Computed values

underdense amorphous InGaZnO<sub>4</sub> of density 4.75 g/cm³, In atom (bonded to 6 O; 3.96 Å from the defect) at interstitial H (charge -1; as a hydroxyl; nearest metals Zn at 2.4 Å, In at 2.5 Å, Zn at 2.5 Å, Zn at 2.9 Å and Ga at 3.1 Å) | DFT-r2SCAN (remark: not checked against measurements; a learned potential made the glass; metals trap two of the electrons, and in HSE06 such forms are almost never as stable as charge +1; without the cell's charged background, about 0.2 eV higher per unit of positive charge; with the core hole its sign may differ) | initial-state In 1s binding-energy shift (relative to its element's mean in the defect-free film): -0.19 eV | initial-state In 1s binding-energy shift (relative to the same atom without the defect): 0.09 eV